DFT results

potassium aluminate [No. 122]
functional: DFT-r2SCAN
calculated VBM–CBM gap: 4.87 eV

Mn$_2$Si [No. 139]
functional: DFT-r2SCAN
shear modulus: 90 GPa
elastic modulus: 215 GPa

NaCuAl$_2$Si [No. 129]
functional: DFT-r2SCAN
V/N: 17.4 Å³/atom

(111)-oriented LaPtAuSn$_2$ surface [No. 11]
functional: DFT-r2SCAN
remark: perhaps lowered by a distortion
γ$_{surf}$: 1.00 J/m²

BiAlS$_3$ [No. 6]
functional: r²SCAN+rVV10
V/N: 25.1 Å³/atom

(100)-oriented neodymium aluminate surface [No. 140]
functional: DFT-r2SCAN
γ$_{surf}$: 1.55 J/m²

MgTi2N3 [C2/m]
functional: DFT-r2SCAN
K$_0$: 246 GPa

HfNiSb [No. 194], spin polarization neglected
functional: DFT-r2SCAN
mass density: 10.97 g/cm^3
cohesive energy (E$_{coh}$): 5.09 eV per atom
density of states at the Fermi energy: 0.202 per eV per atom

Sc$_2$FeSi [No. 216]
functional: r²SCAN+rVV10
V/N: 15.2 Å³/atom

(SF$_6$)(F$_2$) [No. 15]
functional: r²SCAN+rVV10
net magnetic moment μ: 0.00 μ_B/atom

Ag$_2$BeSnS$_4$ [No. 82]
functional: DFT-r2SCAN
r2SCAN-calculated ε$_{inf}$: 6.65

CaYNi$_4$ [No. 71]
functional: DFT-r2SCAN
remark: the magnetic order is undecided
net magnetic moment μ: 0.00 μ_B/atom

Sr$_2$ScO$_2$(BO$_3$) [No. 46]
functional: HSEsol
calculated lowest direct bandgap: 5.80 eV
mass density: 4.63 g/cm^3
energy relative to competing phases: 47 meV atom⁻¹

CoAsTe [No. 198]
functional: DFT-r2SCAN
formation energy: -0.19 eV per atom

SrMnHf$_2$S$_6$ [No. 12]
functional: DFT-r2SCAN
K$_0$: 44 GPa

Co$_{10}$Pt$_{20}$BP$_4$ [No. 83]
functional: DFT-r2SCAN
mass density: 15.56 g/cm^3
energy relative to competing phases: 35 meV atom⁻¹
cohesive energy (E$_{coh}$): 5.40 eV per atom
density of states at the Fermi energy: 0.42 per eV per atom

ordered Sb$_2$Se$_{1.5}$S$_{1.5}$ [No. 26]
functional: an optimally tuned hybrid (PBE-based)
tuned fraction of short-range exact exchange: 19.6 %
spatial spread of the Wannier orbital on which the hybrid functional is tuned: 2.97 Å²

NaCa$_3$Dy$_2$Ru$_6$Si$_6$ [No. 99]
functional: DFT-r2SCAN
average surface energy γ$_{avg}$ of the Wulff particle: 0.68 J/m²
fractional area of the dominant set of symmetry-equivalent faces on the Wulff polyhedron: 72 %
flatness of the Wulff construction: 4.85
elongation of the equilibrium morphology: 1
Wulff shape sphericity Ψ: 0.62
5 nm particle formation energy: -0.596 eV per atom

ThAuH [No. 63]
functional: DFT-HSE06
calculated VBM–CBM gap: 0.00 eV

MnIn$_{30}$HfO$_{48}$ [No. 148]
functional: DFT-r2SCAN
remark: the magnetic order is undecided
net magnetic moment μ: 0.06 μ_B/atom

Cu$_3$MoAsSe$_3$ [No. 217]
functional: DFT-r2SCAN
V/N: 21.8 Å³/atom

CaLa$_2$O$_2$F$_4$ [No. 139]
functional: r²SCAN+rVV10
formation energy: -4.21 eV per atom

Y2Ni2Sn [Immm]
functional: DFT-r2SCAN
shear modulus: 34 GPa
elastic modulus: 91 GPa

platinum digermanide [No. 58]
functional: DFT-r2SCAN
mass density: 10.64 g/cm^3
energy relative to competing phases: 16 meV atom⁻¹
cohesive energy (E$_{coh}$): 4.80 eV per atom
density of states at the Fermi energy: 0.34 per eV per atom

Ba$_3$Sc$_{10}$Ru$_8$ [No. 63]
functional: DFT-r2SCAN
remark: the magnetic order is undecided
maximum on-site magnetic moment: 0.15 μ_B
volume magnetization μ$_{0M}$: 0.00 T
absolute value of the spin polarization at E$_F$: 0.00 %
energy gain of the FM state over the most stable alternative spin configuration: -1 meV per magnetic atom

SrCa$_2$Cd$_2$S$_5$ [No. 160]
functional: r²SCAN+rVV10
calculated VBM–CBM gap: 3.06 eV

ThOsAlH$_2$ [No. 194]
functional: DFT-r2SCAN
net magnetic moment μ: 0.00 μ_B/atom

Ir$_3$PtP$_2$ [No. 109]
functional: DFT-r2SCAN
shear modulus: 100 GPa
elastic modulus: 269 GPa

In$_7$SiCAs$_7$S$_{32}$ [No. 1]
functional: r²SCAN+rVV10
K$_0$: 25 GPa

NaSr$_3$GaAs$_2$Te$_2$ [No. 14]
functional: r²SCANh
net magnetic moment μ: 0.00 μ_B/atom

CsKNaBP$_2$ [No. 129]
functional: DFT-r2SCAN
calculated VBM–CBM gap: 2.30 eV

Nd(HF)(BF4)2F [P21/m], neutral B vacancy
functional: DFT-r2SCAN
remark: 4f moments left out
change in total supercell magnetisation on introducing a vacancy: 1 μ_B